DFT results

Within r²SCAN, Zr at the Σ13 (320)[001] symmetric tilt grain boundary in fcc Cu (solute on the Cu site 1.3 Å away from the interface plane, boundary area of 0.69 nm² per solute atom) (remark: this method missed its lab check) is found to have a segregation energy from a substitutional site in bulk Cu (negative if bound) of -0.32 eV.